Calculated properties

Within PBEsol on HSE06 geometries, a vacancy of As next to interstitial H in zinc-blende GaAs (F-43m) (charge +1, spin 1/2, about Cs symmetry, nucleus: As with 4 Ga at 2.44 to 2.46 Å, 2.46 Å from the atom with the most spin) (remark: this charge is never the stable one; the isotropic part lacks core polarization; in a test radical the isotropic part was over 25% off the all-electron value) is found to have an isotropic ⁷⁵As hyperfine coupling a of 83.7 MHz and an axial ⁷⁵As hyperfine coupling b (A∥ = a + 2b) of 19.4 MHz.